Simulation summary

1. polarite (Pd2PbBi), relaxed using the r2SCAN functional, b the shortest axis and c the longest: DFT (r2SCAN) ρλ along the a axis at constant λ 18.9 ×10⁻¹⁶ Ω m², resistivity–mean free path product for transport along b, constant-λ approximation 18.3 ×10⁻¹⁶ Ω m², ρ₀λ product along c (constant mean free path approximation) 24.3 ×10⁻¹⁶ Ω m², ρλ (constant λ, from direction-averaged σ) 20.2 ×10⁻¹⁶ Ω m²
2. m-phase HfO2(010) film between TiN(001) contacts with 3.7 added oxygen atoms per square nanometer, Hf atom (bonded to 1 N at 1.99 Å and 5 O at 2.04 to 2.36 Å; bonded to the added N; 3.0 Å into the monoclinic HfO2(010) from the electrode's outer plane) at interstitial N (1.7 Å into the monoclinic HfO2(010) from the electrode's outer plane) in a stack: DFT (r2SCAN) (remark: one small model of the interface; includes a wider rearrangement of the stack) ground-state Bader charge of Hf 2.61 e, electron gain on the core-hole atom in bands within about 1 eV of the Fermi level 0.15
3. pair of neutral Br and Tc atoms in vacuum, lowest unrestricted SCF solution located: scalar-relativistic r2SCAN ⟨S²⟩ value at R = 0.7 Å 2.01, ⟨S²⟩ value at R = 0.8 Å 2.01, ⟨S²⟩ value at R = 0.9 Å 2.00, ⟨S²⟩ value at R = 1 Å 2.07, ⟨S²⟩ value at R = 1.1 Å 2.01, ⟨S²⟩ value at R = 1.2 Å 0.00
4. the gas-phase dissociative ionization e⁻ + WOCl4(AsH3) → WOCl3(AsH3) + Cl⁺ + 2 e⁻: ωB97M-V//ωB97X-D3(BJ) (remark: not checked against measurements) thermodynamic threshold (T = 0 K) 15.39 eV
5. gas-phase reaction GaF2Cl → GaFCl + F: a collision-limit estimate on r2SCAN-D4//PBE0-D3(BJ) (remark: not checked against measurements) log10 of an upper bound on the high-pressure rate constant in s⁻¹ at 200 °C -37.2, log10 of an upper bound on the high-pressure rate constant in s⁻¹ at 300 °C -27.7, log10 of an upper bound on the high-pressure rate constant in s⁻¹ at 400 °C -21.0
6. amorphous WO3 with 4.1 OH per nm² (a model of tungsten's native oxide), reaction O-H* + Hf(NO3)4 → O-Hf(NO3)3* + HNO3, 1.46 nm² cell, gas at 10 Pa: transition-state theory on r2SCAN+rVV10 (remark: this method missed its lab check on sticking probabilities; a higher saddle may lie on the way; an upper limit; no saddle was found; one patch of a glass that a learned potential made; the path is probably at a poor site) lg of the reactive collision probability at the surface at 250 °C 0.0
7. bare monoclinic ZrO2(-111), ligand transfer O* + NbCl5 → O-NbCl4* + Cl*, which hands Cl to a top Zr atom (originally bonded to 6 O), 1.33 nm² cell: transition-state theory on rev-vdW-DF2//r2SCAN+rVV10 (remark: not checked against measurements; a higher saddle may lie on the way) log10 of the rate constant (s⁻¹) from the adsorbed state at 150 °C 7.8, log10 of the rate constant (s⁻¹) from the adsorbed state at 250 °C 8.7, log10 of the rate constant (s⁻¹) from the adsorbed state at 350 °C 9.3
8. SnO2 (tetragonal, P42/mnm) with 1.56% Cl occupancy of the O site (8.6×10²⁰ cm⁻³), periodic impurities in the neutral charge state, lattice vectors from r2SCAN before doping, defect point group C_2v, SOC off: DFT (r2SCAN) (remark: the same calculation in HSE06 missed its lab check; another form is close in energy, and other methods may prefer it) cc component of the optical mass tensor for undoped host bands rigidly filled to the same electron density 0.332 m0, optical effective mass perpendicular to the c axis (undoped host, rigid bands, same electron concentration) 0.405 m0
9. aqueous conversion of [Ga(C2H8N2)2(H2O)2]³⁺ (octahedral, singlet, ligand bound by 4 amine N) to [Ga(C2H8N2)(C2H9N2)(OH)(H2O)2]³⁺ (octahedral, singlet, ligand bound by 3 amine N, protonated at amine N), balanced by liquid water; ligand, in any protonation state: ethylenediamine: ωB97M-V/SMD//B3LYP-D4 with no outer waters (remark: not checked against measurements) standard Gibbs energy change at 25 °C 18.6 kJ/mol
10. aqueous equilibrium C6H7NO6²⁻ ⇌ C6H6NO6³⁻ + H⁺, ligand, in any protonation state: nitrilotriacetate: ωB97M-V/C-PCM//B3LYP-D4 with no outer waters and a literature proton hydration energy (remark: the same calculation in ωB97M-V/SMD missed its lab check) pKa value at 25 °C 19.1
11. free-standing HfO2 slab (parent phase: polar orthorhombic Pca21, orientation: (100), cation layers: 6), c as the polar axis, unpassivated: HSE06 on r2SCAN+rVV10 geometries (remark: this method missed its lab check; the k-mesh can miss a band edge) ionization energy from the bulk VBM averaged over both surfaces 8.79 eV
12. dissociation of adsorbed CH3CH2C into adsorbed CH3CHC and an adsorbed H atom on Si-terminated IrSi(011) (axes b < a < c): harmonic transition-state theory on rev-vdW-DF2 (remark: this method missed its lab check on barriers) log10(k_f/s⁻¹) at 200 °C 4.1, log10(k_f/s⁻¹) at 300 °C 5.7, log10(k_f/s⁻¹) at 400 °C 6.7, common logarithm of the rate constant of the back reaction in s⁻¹ per site, at 300 °C and unit coverages 4.1
13. elementary step SiH2Cl2* + * → SiH2Cl* + Cl* on NbSi2(10-12) with Si termination: harmonic transition-state theory on rev-vdW-DF2 (remark: this method missed its lab check on barriers) log10(k_f/s⁻¹) at 200 °C 10.3, log10(k_f/s⁻¹) at 300 °C 10.7, log10(k_f/s⁻¹) at 400 °C 10.9, common logarithm of the rate constant of the back reaction in s⁻¹ per site, at 300 °C and unit coverages 4.8, log₁₀ of the surface reaction probability per collision from the gas phase at 300 °C 0.0
14. α-AlF3 (R-3c), interstitial Cr: hybrid DFT (HSE06) (remark: a lower state may be missing; this method missed its lab check on levels) zero-phonon line energy E_ZPL for capture of a hole by the defect with charge +1 5.72 eV, reorganisation energy λ for hole capture by a centre of charge +1 1.62 eV, mean phonon energy E_ph for capture of a hole by the +1 charge state 62 meV, Huang–Rhys factor (lower bound) for hole capture in the +1 charge state 26.3, classical nonradiative hole-trapping barrier (defect charge +1 before capture) 2.59 eV, luminescence band maximum for radiative capture of a hole by the defect with charge +1 4.10 eV
15. Si dopant on the Hf site at the 180° (010) domain wall in orthorhombic Pca2_1 Hf0.5Zr0.5O2, with the tetragonal pattern kept and the polar layers in register, cations ordered in planes that alternate along c, at +1% biaxial strain across the polar axis, charge 0, defect at (0, 0, 0) of the non-polar parent's cell, one defect per 53 Å² of wall: r2SCAN on r2SCAN+rVV10 geometries (remark: not checked against measurements; the defect partly reverses its neighbours) abs(E_domain 1 − E_domain 2) of the defect 0.001 eV
16. interstitial H in amorphous In-Ga oxide (In:Ga = 1:2), 180-atom sample no. 5: DD-PBE0 + transition-state theory with r2SCAN prefactors (remark: a learned potential made the glass; the activation energy is too high, to judge by measurements) log10 of the defect diffusion coefficient in cm²/s at 100 °C, with the Fermi level at the CBM and trapping at charge -1 -19.0, log10 of the defect diffusion coefficient in cm²/s at 200 °C, with the Fermi level at the CBM and trapping at charge -1 -15.2, log10 of the defect diffusion coefficient in cm²/s at 300 °C, with the Fermi level at the CBM and trapping at charge -1 -12.7, log10 of the defect diffusion coefficient in cm²/s at 400 °C, with the Fermi level at the CBM and trapping at charge -1 -10.9